Simulation summary

formula	symmetry	system	functional	remark	substitution energy E_sub [eV]
SnTaS2	No. 194	substitutional I on the S site, site fraction 1/16	PBE	doubtful	1.68